formula; space group; system; method; result
Au₁₄MnMg; P4/mmm; neutral Mg antisite on the Au site (MgAu) (site 3 of 5), 32-atom supercell; DFT (r2SCAN); "electronic DOS in a window of about ±0.4 eV centered on the Fermi energy 0.291 states/eV per atom; spin polarization near the Fermi level -7.52 %; net spin magnetisation per cell 9.247 μ_B; largest local spin magnetic moment μ_spin 4.471 μ_B"
Zn₂Sr₃Ba; C2/m; -; SOGGA; electronic DOS in a window of about ±0.4 eV centered on the Fermi energy 1.220 states/eV per atom
MoSi2-type Ti2Pd; I4/mmm; As substituting for Ti, 1 in 18; r²SCAN+SOC; electronic DOS in a window of about ±0.4 eV centered on the Fermi energy 0.745 states/eV per atom
RhMn₃Nb₂; P6₃/mmc; neutral Mn vacancy (VMn), 36-atom supercell; hybrid DFT (HSE06); electronic DOS in a window of about ±0.4 eV centered on the Fermi energy 0.689 states/eV per atom
Nb6Mn5Ru; Immm; neutral Nb vacancy (next to 7 Mn, 6 Nb and 1 Ru), 24-atom cell; HSEsol; electronic DOS in a window of about ±0.4 eV centered on the Fermi energy 0.321 states/eV per atom
PtNi5Al6; Cmmm; -; MGGAC; electronic DOS in a window of about ±0.4 eV centered on the Fermi energy 0.416 states/eV per atom
Cu₃SbSe₄; I-42m; substitutional Mo on the Cu site (MoCu) (site 1 of 2), with 16.7% molybdenum; BLYP; "electronic DOS in a window of about ±0.4 eV centered on the Fermi energy 0.314 states/eV per atom; spin polarization near the Fermi level 12.88 %; net spin magnetisation per cell 0.748 μ_B; largest local spin magnetic moment μ_spin 0.638 μ_B"
Ag3BiTe4; C2/m; -; DFT (LDA); electronic DOS in a window of about ±0.4 eV centered on the Fermi energy 0.424 states/eV per atom